Simulation summary

PBE0-D3(BJ) on r2SCAN+rVV10 geometries gives the reaction Si-N + NH3 → Si-NH2 + H-N of one molecule with one Si-N bond in amorphous SiCN:H dielectric whose H atomic fraction is 21% (represented by Si46N32C26H28) (for cleavage of one typical 1.73 Å bond between the Si under attack (bound to 1 H, 2 N, 1 C) and the departing N (bound to 3 Si, at 123° and 126° to that bond)) (remark: the glass is a bond-switching model; this glass's gap and easiest reactions may be those of defects; the attacked bond doesn't fully break) a theoretical supercell bandgap at the Γ point in the transition state of 2.95 eV and a theoretical band gap Eg of the simulation cell (Γ point, product) of 2.71 eV.
r2SCAN+rVV10 predicts that Sr-doped rock-salt MgO (1 Sr replacing Mg in 16 formula units) (stress-free, space group Im-3m, pseudocubic axes a ≤ b ≤ c) (remark: this method missed its lab check) has a soft-mode frequency along the a axis of 260 cm-1, a soft-mode frequency along the b axis of 260 cm-1, a frequency of the c-polarised soft phonon of 260 cm-1, a soft-mode fraction of the ionic dielectric constant along a of 0.16, a soft-mode dielectric strength normalised to the sum over all polar phonons (E ∥ b) of 0.16 and a soft-mode share of the c-axis lattice permittivity of 0.16.
DFT (PBEsol) gives a tungsten substitutional in nickel (Ni) (remark: the same calculation in RPBE missed its lab check) a triply degenerate eigenvalue of the elastic dipole tensor (> 0 for dilatation of the crystal) of 6.6 eV.
CCSD(T)//ωB97X-D3(BJ) predicts that SiCl3(NH2) → SiCl3 + NH2 (gas phase) (remark: not checked against measurements) has a bond dissociation energy D_0 of 4.71 eV.
r2SCAN meta-GGA predicts that an In atom (bonded to 5 O; 2.59 Å from the defect) at interstitial H (charge +1; as a hydroxyl; nearest metals Zn at 2.1 Å, Zn at 2.4 Å, In at 2.6 Å, In at 2.7 Å and Zn at 2.7 Å) in amorphous In-Zn oxide (In:Zn = 1:3) (remark: not checked against measurements; a learned potential made the glass; includes a lasting rearrangement of the glass; without the cell's charged background, about 0.2 eV higher per unit of positive charge; with the core hole its sign may differ) has an initial-state chemical shift of the In 1s binding energy from its mean in the defect-free film of -0.02 eV and an initial-state chemical shift of the In 1s XPS binding energy from the same atom's defect-free value of 0.06 eV.
B2GP-PLYP-D3(BJ)//ωB97X-D3(BJ) predicts that gaseous GaMe2(CF3) (name: dimethyl(trifluoromethyl)gallium) (remark: not checked against measurements) has a first adiabatic ionization energy of 8.97 eV, an EA (adiabatic) of 0.58 eV and an anion VDE of 1.53 eV.
transition-state theory on RPBE with r2SCAN+rVV10's prefactor gives an isolated Mo adatom at an Si-alloyed close-packed step edge on Mo(110) (Si in alternate edge sites) (remark: the same calculation in r2SCAN+rVV10 missed its lab check on barriers; the adatom is metastable, as it's lower once it enters or rearranges the surface; the added element's arrangement is assumed) a hop-over (roll-over) step-descent rate per path at 25 °C of 2.7e-14 s⁻¹, a hop-over (roll-over) step-descent rate per path at 100 °C of 4.9e-09 s⁻¹, a hop-over (roll-over) step-descent rate per path at 250 °C of 0.0049 s⁻¹ and a hop-over (roll-over) step-descent rate per path at 400 °C of 10 s⁻¹.
RPBE//rev-vdW-DF2 predicts that the Langmuir–Hinshelwood step cyclo[C(C(C)(CH))CHCHC(CH2)CHCH](a) + O(a) → cyclo[C(C(C)2)CHCHC(CH2)CHCH](a) + OH(a) over Ru(0001) (remark: not checked against measurements) has a reaction energy E_rxn, non-interacting separate adsorbates of 0.59 eV.
r2SCAN meta-GGA gives the tellurium–vacancy pair moving on the silicon sublattice in elemental silicon (Si) (path: the lowest for long-range travel, charge 0) (remark: a change of spin could lower the barrier; this method missed its lab check) a migration barrier at a hydrostatic volumetric strain of -1.5% of 2.021 eV, a migration barrier at a hydrostatic volumetric strain of +1.5% of 2.188 eV, an Em at -2% biaxial (001) in-plane strain, most favourable orientation of 1.890 eV, an Em at +2% biaxial (001) in-plane strain, most favourable orientation of 2.248 eV, an activation energy for migration in the most favorable orientation, uniaxially stressed along [110] to -1% strain of 2.033 eV and an activation energy for migration in the most favorable orientation, uniaxially stressed along [110] to +1% strain of 2.100 eV.
ωB97X-D3(BJ) predicts that gaseous CCl2Br2⁻ (doublet, anion of: dibromodichloromethane) has a least positive Hirshfeld spin population of any bromine atom of 0.07 and a highest Hirshfeld spin population among the bromine atoms of 0.32.
r2SCAN meta-GGA gives an O atom (bonded to 2 In and 2 Ga; 3.66 Å from the defect) at an O vacancy holding one H (charge +1; as H on metal; the missing O was bonded to 3 In and 1 Ga; nearest metals In at 1.9 Å, In at 2.1 Å, Ga at 2.4 Å, In at 2.4 Å and Ga at 3.3 Å) in InGaZnO4 in the amorphous state (remark: such values missed their lab check; a learned potential made the glass; includes a lasting rearrangement of the glass) a nuclear quadrupole coupling constant C_Q of ¹⁷O of -1.41 MHz and an asymmetry parameter η of the electric field gradient tensor of 0.78.
r2SCAN on r2SCAN+rVV10 geometries gives a Pt atom (in C9H15Pt; bonded to 8 C) of the adsorbed product of the step Pt(MeCp)Me3 → C9H15Pt* + H* (Pt(MeCp)Me3 dissociates at a C-H bond of the ring's methyl) on uncovered (111) face of iridium (surface coverage 0.98 nm⁻²) (remark: the product may have lower forms; a charge-transfer final state, so the main line may lie higher) a q_Bader(Pt) with the core hole (hole charge included) of 0.43 e and an adsorbate's uptake of Bader electrons in response to core ionisation (overstates the charge transfer) of 0.92.
DFT (PBEsol) gives Sn-doped polar orthorhombic Hf0.5Zr0.5O2 (Pca2₁) with Sn on 6.25% of cation sites ((111) film, 0% biaxial strain, Hf15Zr15Sn2O64 SQS cell, single domain, axis 1 = long axis, axis 3 ∥ P (fluorite reference)) (remark: not checked against measurements) an effective d33 of a film clamped by its substrate, along the film normal of -2.39 pm/V.
r2SCAN on r2SCAN+rVV10 geometries predicts that a Cl atom (in AlCl; bonded to Al) of reacted AlCl3 (split into AlCl (on Co) and 2 × Cl (on Co)) on uncovered (0001) face of cobalt (surface coverage 1.19 nm⁻²) (remark: other products may be lower) has a ground-state Bader charge of Cl of -0.80 e, a q_Bader(Cl) with the core hole (hole charge included) of -0.07 e and an adsorbate's uptake of Bader electrons in response to core ionisation (overstates the charge transfer) of 0.91.
HSE06 hybrid DFT predicts that a Si atom (bonded to 1 O at 1.66 Å and 3 Si at 2.34 to 2.38 Å; 0.8 Å into the Si from the interface) in a stack of SiO2 on Si(001) under 1.5% biaxial compression (remark: one small model of the interface) has an IAO atomic charge of silicon in the electronic ground state of 0.59 e.
r2SCAN ΔSCF gives an O atom (neighbours Zn at 1.84 Å (which has 4 O), In at 2.07 Å (5 O), In at 2.12 Å (5 O); 3.06 Å from the defect) at an O vacancy holding one H (charge +1; as H on metal; the missing O was bonded to 3 In and 1 Zn; nearest metals In at 1.9 Å, In at 2.5 Å, In at 2.5 Å, Zn at 2.6 Å and In at 3.3 Å) in In-Ga-Zn oxide (amorphous, 5:1:3 metal atomic ratio) (remark: not checked against measurements; a learned potential made the glass; includes a lasting rearrangement of the glass; without the cell's charged background, about 0.2 eV higher per unit of positive charge) a ΔBE(O 1s) relative to the O mean in the defect-free film of -0.70 eV.